{"formula": "interstitial H in amorphous Sn-Zn oxide (Sn:Zn = 1:1)", "xc": "DD-PBE0", "remark": "a learned potential made the glass; leaves out levels buried in the valence band", "inter-site standard deviation of the occupied Kohn-Sham eigenvalue of H, charge -1 [eV]": 0.20}